HfGe, film with its surfaces parallel to the (001) planes, ~10 Å thick, outermost Ge replaced by Ni | GGA-PBEsol | mean distance to the nearest neighbour: 2.550 Å | height between the outermost atoms: 7.445 Å | distance from a replaced site to the nearest atom of the rest of the film: 2.418 Å
Sc3In2Ga2N7 [R3m] | MS0 | computed widest gap near the Fermi level: 2.193 eV | computed gap between filled and empty levels: 2.193 eV